Calculated properties

We ran LDA on a 5-layer stack of WS2 in AbA BcB CbC BcB AbA stacking (registry given bottom first, anions in caps) (remark: not checked against measurements; the LDA lacks long-range dispersion) and found that its E$_b$ per interface is 12.39 meV/Å².